Formula	Space group	Theory	Magnitude of e²qQ/h at the As site [MHz]	Position of the highest-frequency peak in the arsenic NQR spectrum [MHz]
orthorhombic Mn7SbO12As	Imma, No. 74	r2SCAN+U	11.3	5.72